First-principles data

PtSn2S5Se, sheet / PBEsol (remark: doubtful) / E_vac − E_CBM 4.7 eV
Ir (P63/mmc), (0001) surface, 15.5 Å film / optPBE-vdW / work function φ 5.7 eV; vs experiment: Ir (fcc, Fm-3m): work function = 5.27 eV (298 K)
HgZn3SeTe3 (P3m1), I substituting for Te (next to 1 Hg and 3 Zn), 1 in 12 / r²SCAN / a-axis lattice constant 4.338 Å / c 14.43 Å / doped-site bond distance d_avg, averaged over the 4 nearest neighbours 3.038 Å / change in cell volume per atom 2.364 %
Ga2SeS (P-6m2), Hg substituting for Ga (site 2 of 4), 1 in 24 / r2SCAN+D3(BJ) / a-axis lattice constant 3.692 Å / c 31.28 Å / doped-site bond distance d_avg, averaged over the 4 nearest neighbours 2.556 Å / change in cell volume per atom 0.147 %